First-principles data

| Formula | Space group | System | Theory | Remark | Result | measured |
|---|---|---|---|---|---|---|
| (100) HfTiGe<sub>2</sub>Si<sub>2</sub> surface | C2 | 8.8 Å film | optB86b-vdW | - | DOS near E<sub>F</sub> (about ±0.2 eV) 0.513 states/eV per atom | - |
| GeBiInTe4 | R3m | sheet, 2 layers | DFT (r2SCAN) | - | calculated minimum direct band gap 0.530 eV | - |
| MgZnO<sub>2</sub> | P3m1 | neutral Zn vacancy (V<sub>Zn</sub>), 36-atom cell, from the pure elements | MACE-MPA-0 (machine-learned potential) | - | formation energy 4.1 eV | - |
| pyrite-type ruthenium disulfide | - | - | DFT (r2SCAN) | - | unit-cell edge length a 5.630 Å | a = 5.607 Å (pyrite) |
| SiGe<sub>5</sub>N<sub>8</sub> | Pm | - | PBE0 | - | calculated maximum bandgap in the neighbourhood of the Fermi energy 4.848 eV; calculated energy of the lowest unoccupied state relative to the highest occupied state 4.848 eV | - |
| ZrSnSe<sub>4</sub> | P2/m | - | WC | - | calculated band-gap energy 0.0 eV | - |
| SnSiC<sub>2</sub> | P3m1 | substitutional Bi impurity at the Sn site (Bi<sub>Sn</sub>) (site 1 of 3), 1 in 9 | DFT (LDA) | doubtful: it includes the strain energy of another functional's geometry | ΔE<sub>sub</sub> 2.8 eV | - |
| Pd | Fm-3m | - | RPBE | - | DOS near E<sub>F</sub> (about ±0.2 eV) 2.114 states/eV per atom; average band velocity magnitude at E<sub>F</sub> 2.928 10⁵ m/s | - |